Computed values

crystal; space group; case; functional; remark; result; expt.
Sc₂Pd₄ZnIn; R3̄m; Ag(In), 1 in 4; r²SCAN; -; near-Fermi-level density of states (DOS, window half-width ≈ 0.4 eV) 0.527 states/eV per atom; -
MgScNO; P4/mmm; neutral Mg vacancy, 32-atom cell, from the pure elements; r2SCAN+rVV10; doubtful: it includes the strain energy of another functional's geometry; formation energy E_f 6.20 eV; -
ZrSn₃S₇Se; Pm; ultrathin sheet, 2 layers; HISS; -; electron affinity χ 5.68 eV; -
Pd₅Au₂Sb; I4/mmm; -; PET-OMat-S (machine-learned potential); -; "Hill shear modulus 34.35 GPa; Young's modulus E in the Hill approximation 95.59 GPa; C11 187.9 GPa; C12 108.6 GPa; C13 141.0 GPa; C33 169.0 GPa"; -
(101̄0) WTiC₂ surface; P31m; 14.8 Å film; PBEsol; -; γ_surf 1.89 J/m^2; -
Sr₂RuGaN; P4/mmm; V(Sr)×, 30-atom cell, from the pure elements; r²SCAN; -; formation energy E_f 0.87 eV; -
ditantalum silicide; I4/mcm; -; PBEsol; -; "lattice constant a 6.136 Å; lattice parameter c 5.041 Å"; a = 6.157 Å (tetragonal)
CoPt₂; I4/mmm; Ni(Pt), 1 in 18; PBEsol+DMFT; -; "largest screened d-shell local moment in the paramagnetic phase 1.480 μ_B; highest instantaneous on-site magnetic moment of the d electrons 1.887 μ_B"; -
Pt₂Pd₄GeSi₂; P1; Ni(Pt) (3-fold site), 1 in 6; PBEsol; -; "lattice constant a 3.474 Å; cell parameter along the b axis 6.478 Å; lattice parameter c 6.516 Å; average bond length at the dopant site (3 nearest neighbors) 2.495 Å; per-atom volume change ΔV/V0 -1.095 %"; -
Mg₄NiO₅; C2/m; Ga(Ni), 1 in 5; MVS; -; "net magnetic moment of the simulation cell (spin only) 7 μ_B; maximum spin magnetic moment on a single atom 1.541 μ_B"; -
(110) MgPt₈ surface; I4/mmm; 11.7 Å film; r²SCAN; -; γ_surf 1.97 J/m^2; -
RaSr₂S₃; P3̄m1; V(S)× (next to 6 Sr), 24-atom cell; r²SCAN; -; "net magnetic moment of the simulation cell (spin only) 0.000 μ_B; maximum spin magnetic moment on a single atom 0.000 μ_B"; -
(101̄0) YbAuIn surface; P6̄2m; 13.5 Å film; PBEsol; doubtful; near-Fermi-level density of states (DOS, window half-width ≈ 0.2 eV) 1.725 states/eV per atom; -
NaAg₃ZrSe₂S₂; Cmm2; -; GAM; -; E_form -0.58 eV atom⁻¹; -
Mg₂MnCoNi₄N₂; I4/mmm; -; PBEsol+DMFT; not the ground state; "largest screened d-shell local moment in the paramagnetic phase 3.106 μ_B; highest instantaneous on-site magnetic moment of the d electrons 3.328 μ_B"; -
Ir₃Pt₂Pd; P1̄; -; PBEsol+DMFT; -; "largest screened d-shell local moment in the paramagnetic phase 0.045 μ_B; highest instantaneous on-site magnetic moment of the d electrons 0.794 μ_B; ratio of the quasiparticle effective mass to the band mass 1.012"; -
(110) Sc₂PtSn surface; P4/mmm; 9.3 Å film; vdW-DF; -; calculated VBM–CBM gap 0.00 eV; -
TaO₂I; Cmcm; ultrathin sheet, 2 layers; HSE06+D3; -; E_vac − E_VBM 6.13 eV; -
CaZnSbH; R-3m; -; PBEsol; -; K0 48 GPa; -
HgZn₄S₂Te₃; Cm; Au(Zn) (site 1 of 4), 1 in 12; r²SCAN; -; "lattice constant a 14.02 Å; cell parameter along the b axis 4.089 Å; lattice parameter c 10.35 Å; average bond length at the dopant site (4 nearest neighbors) 2.662 Å; per-atom volume change ΔV/V0 0.138 %"; -
aluminum antimonide; Cm; -; PBEsol; doubtful; near-Fermi-level density of states (DOS, window half-width ≈ 0.2 eV) 0.295 states/eV per atom; -
Co₂AgAl₄; R3m; Fe(Co) (3-fold site), 1 in 8; r²SCAN; -; "near-Fermi-level density of states (DOS, window half-width ≈ 0.4 eV) 0.486 states/eV per atom; spin polarization near EF -35.47 %; net magnetic moment of the simulation cell (spin only) 10.26 μ_B; maximum spin magnetic moment on a single atom 2.904 μ_B"; -
ZrSnPtS₆; P3m1; Sb(S) (site 2 of 6), 1 in 24; HSE06+D3(BJ); -; "calculated electronic gap between occupied and empty levels 0.000 eV; maximum spin magnetic moment on a single atom 0.357 μ_B"; -
CuPtF₆; R3̄; Bi(Pt), 1 in 4; PBEsol; -; "near-Fermi-level density of states (DOS, window half-width ≈ 0.4 eV) 0.376 states/eV per atom; spin polarization near EF -49.83 %; net magnetic moment of the simulation cell (spin only) 4.996 μ_B; maximum spin magnetic moment on a single atom 0.773 μ_B"; -